With r2SCAN+rVV10 with HSE06 band edges, we obtain for hydrogen at an interstitial site in Cs3Al2Sb3 (space group P21/m) (at the defect's most favorable μ limit) a defect formation energy of the +1 charge state for EF at the valence band edge of 0.62 eV and a defect formation energy of the -1 charge state for EF at the valence band edge of 2.05 eV.
With r2SCAN with HSE06 band edges, we obtain for mercury-site lithium in Ag2HgGeS4 (space group I-42m) (at the defect's most favorable μ limit) a defect formation energy of the +1 charge state for EF at the valence band edge of 1.01 eV, a defect formation energy of the 0 charge state for EF at the valence band edge of 0.86 eV and a defect formation energy of the -1 charge state for EF at the valence band edge of 0.91 eV.
With r2SCAN+rVV10 with HSE06 band edges, we obtain for lithium at an interstitial site in GeO (space group Pca21) (at the defect's most favorable μ limit) (remark: further charges may be stable) a defect formation energy of the +1 charge state for EF at the valence band edge of 0.76 eV.
Calculations on the germanium vacancy in CoGeTe (space group Pbca) (at the defect's most favorable μ limit) with r2SCAN with HSE06 band edges (remark: further charges may be stable) yield a defect formation energy of the -1 charge state for EF at the valence band edge of 2.38 eV and a defect formation energy of the -2 charge state for EF at the valence band edge of 3.18 eV.